DFT results

1. a-InGaZnO4 (low density, 4.75 g/cc), Zn atom (bonded to 4 O; 3.36 Å from the defect) at an O vacancy holding one H (charge +1; as H on metal; the missing O was bonded to 1 In and 3 Zn; nearest metals Zn at 1.9 Å, In at 1.9 Å, Zn at 2.0 Å, Zn at 3.1 Å and Zn at 3.2 Å): r²SCAN (remark: such values missed their lab check; a learned potential made the glass) quadrupole coupling C_Q of ⁶⁷Zn -22.3 MHz, field-gradient asymmetry η 0.55
2. a-SiO2 terminated by OH at an areal density of 4.1 nm⁻², band of the antisymmetric C-H stretch of CH3 bonded to N (the higher in wavenumber of 2 such; 4 modes per cell) at the reacting site after the step O-H* + SiMe2(NMe2)2 → O-SiMe(NMe2)2* + CH4, 1.5 nm² cell: r2SCAN+rVV10 (remark: such values missed their lab check in r2SCAN+rVV10; one small patch, and a learned potential made the glass; the product may have lower forms) harmonic wavenumber of the band's lowest mode 3091 cm-1, harmonic wavenumber of the band's highest mode 3117 cm-1